Q: What does DFT-r2SCAN give for Pt on Si's site in 4H-SiC (space group P63mc) (4H polytype, hexagonal (h) Si site, charge +2)?
A: The displacement of Pt from the lattice site is 0.02 Å.